[r²SCAN] SmRh₆Ge₄ (P6̄m2): formation energy per atom = -0.79 eV atom⁻¹
[r²SCAN+rVV10] GdBrCl₂ (C2/m): formation energy per atom = -2.45 eV atom⁻¹
[r²SCAN] Ti₃Ge₃Sb₂S (Cmme): formation energy per atom = -0.56 eV atom⁻¹
[r²SCAN+rVV10] SrAl₂S₄ (C222): formation energy per atom = -1.61 eV atom⁻¹
[r²SCAN+rVV10] Cs₂CdS₂ (Ibam): formation energy per atom = -1.22 eV atom⁻¹
[r²SCAN+rVV10] Zr₆CCl₁₂ (R3̄): formation energy per atom = -2.02 eV atom⁻¹
[r²SCAN+rVV10] Pb2MgTeO6 (Fm-3m): formation energy per atom = -1.69 eV atom⁻¹
[r²SCAN] NdPt2Si2 (P4/nmm): formation energy per atom = -1.19 eV atom⁻¹
[r²SCAN] LaPd₂B₂C (I4/mmm): formation energy per atom = -0.58 eV atom⁻¹
[r²SCAN] Zr5Ir3Si (P63/mcm): formation energy per atom = -0.75 eV atom⁻¹
[HSE06] GaRhF₆ (R3̄): formation energy per atom = -2.28 eV atom⁻¹
[r²SCAN] MgZrAl2 (P4/mmm): formation energy per atom = -0.40 eV atom⁻¹
[r²SCAN] LiLu₂Os (Fm3̄m): formation energy per atom = -0.30 eV atom⁻¹
[r²SCAN+rVV10] ThAu₂ (P6/mmm): formation energy per atom = -0.76 eV atom⁻¹
[r²SCAN] YRhP (P2₁3): formation energy per atom = -1.39 eV atom⁻¹
[r²SCAN+rVV10] As2TeS2 (P21/c): formation energy per atom = -0.12 eV atom⁻¹